DFT results

According to rev-vdW-DF2, As in place of one Al atom 4.7 Å below the Al(111) surface has a height of As above the clean surface's top atoms of -4.46 Å, a displacement of As from the lattice site of 0.24 Å, a distance from As to the nearest Al of 2.71 Å, a Bader charge of As of -1.42 e and a largest displacement of a host atom of 0.08 Å.
At the rev-vdW-DF2 level, As in place of one Cu atom 1.0 Å below the Al-terminated θ-CuAl2(001) surface (As relaxes off the site) shows a height of As above the clean surface's top atoms of 1.29 Å, a displacement of As from the lattice site of 2.27 Å, a distance from As to the nearest Al of 2.60 Å, a Bader charge of As of -1.61 e and a largest displacement of a host atom of 0.11 Å.
According to rev-vdW-DF2, the Mo3Si(110) slab with one As atom substituted at the Mo site 0.6 Å below its Si-terminated surface (As displaced from the lattice site after relaxation) has a height of As above the clean surface's top atoms of 0.70 Å, a displacement of As from the lattice site of 2.29 Å, a distance from As to the nearest Si of 2.48 Å, a distance from As to the nearest Mo of 2.69 Å, a Bader charge of As of -0.38 e and a largest displacement of a host atom of 0.09 Å.
According to rev-vdW-DF2, one As atom filling a monovacancy 4.6 Å beneath the Ru(10-10) surface has a height of As above the clean surface's top atoms of -4.60 Å, a displacement of As from the lattice site of 0.01 Å, a distance from As to the nearest Ru of 2.66 Å, a Bader charge of As of -0.05 e and a largest displacement of a host atom of 0.05 Å.
According to rev-vdW-DF2, As in place of one Si atom in the top plane of the Si-terminated hexagonal MoSi2(10-11) surface has a height of As above the clean surface's top atoms of 0.11 Å, a displacement of As from the lattice site of 0.13 Å, a distance from As to the nearest Si of 2.44 Å, a distance from As to the nearest Mo of 2.68 Å, a Bader charge of As of -0.41 e and a largest displacement of a host atom of 0.09 Å.
At the rev-vdW-DF2 level, As_Co in CoSi2(110) (Co/Si-terminated, site depth 3.8 Å) shows a height of As above the clean surface's top atoms of -3.65 Å, a displacement of As from the lattice site of 0.14 Å, a distance from As to the nearest Si of 2.54 Å, a Bader charge of As of -0.96 e and a largest displacement of a host atom of 0.43 Å.
According to rev-vdW-DF2, one As atom filling a monovacancy 1.2 Å beneath the Rh(110) surface (As displaced from the lattice site after relaxation) has a height of As above the clean surface's top atoms of 0.59 Å, a displacement of As from the lattice site of 1.79 Å, a distance from As to the nearest Rh of 2.40 Å, a Bader charge of As of 0.18 e and a largest displacement of a host atom of 0.04 Å.
At the rev-vdW-DF2 level, As in place of one Si atom in the top plane of the Si-terminated TaSi2(10-12) surface shows a height of As above the clean surface's top atoms of 0.14 Å, a displacement of As from the lattice site of 0.15 Å, a distance from As to the nearest Si of 2.61 Å, a distance from As to the nearest Ta of 2.70 Å, a Bader charge of As of -0.65 e and a largest displacement of a host atom of 0.04 Å.
At the rev-vdW-DF2 level, the Al/Ir-terminated (110) face of IrAl with one arsenic atom substituted at a top-layer aluminum site shows a height of As above the clean surface's top atoms of 0.49 Å, a displacement of As from the lattice site of 0.49 Å, a distance from As to the nearest Ir of 2.62 Å, a distance from As to the nearest Al of 3.15 Å, a Bader charge of As of 0.13 e and a largest displacement of a host atom of 0.11 Å.
At the rev-vdW-DF2 level, As in place of one Al atom 2.1 Å below the Al/Ru-terminated RuAl(110) surface shows a height of As above the clean surface's top atoms of -2.13 Å, a displacement of As from the lattice site of 0.01 Å, a distance from As to the nearest Ru of 2.51 Å, a distance from As to the nearest Al of 3.04 Å, a Bader charge of As of 0.05 e and a largest displacement of a host atom of 0.10 Å.
According to rev-vdW-DF2, the Si-terminated PtSi(011) surface with one Si atom at 1.9 Å depth replaced by As (b < a < c setting) (remark: metastable, as the impurity lies lower away from the site) has a height of As above the clean surface's top atoms of -1.85 Å, a displacement of As from the lattice site of 0.06 Å, a distance from As to the nearest Pt of 2.51 Å, a distance from As to the nearest Si of 2.86 Å, a Bader charge of As of 0.25 e and a largest displacement of a host atom of 0.15 Å.
According to rev-vdW-DF2, As in place of one Si atom in the top plane of the Si-terminated C49-TiSi2(021) surface (axes a < c < b) (remark: the real surface would probably be partly covered by its own adatoms) has a height of As above the clean surface's top atoms of 0.09 Å, a displacement of As from the lattice site of 0.10 Å, a distance from As to the nearest Si of 2.42 Å, a distance from As to the nearest Ti of 2.71 Å, a Bader charge of As of -0.85 e and a largest displacement of a host atom of 0.03 Å.
According to rev-vdW-DF2, As_Co in CoSi(100) (Co/Si-terminated, site depth 4.3 Å) has a height of As above the clean surface's top atoms of -4.28 Å, a displacement of As from the lattice site of 0.09 Å, a distance from As to the nearest Si of 2.51 Å, a distance from As to the nearest Co of 2.56 Å, a Bader charge of As of -0.28 e and a largest displacement of a host atom of 0.31 Å.
At the rev-vdW-DF2 level, Al/Ni-terminated NiAl(110) with one Ni atom 2.1 Å below the surface replaced by As (remark: metastable, as a structure with a displaced host atom lies lower) shows a height of As above the clean surface's top atoms of -1.78 Å, a displacement of As from the lattice site of 0.37 Å, a distance from As to the nearest Ni of 2.55 Å, a distance from As to the nearest Al of 2.59 Å, a Bader charge of As of -1.31 e and a largest displacement of a host atom of 0.44 Å.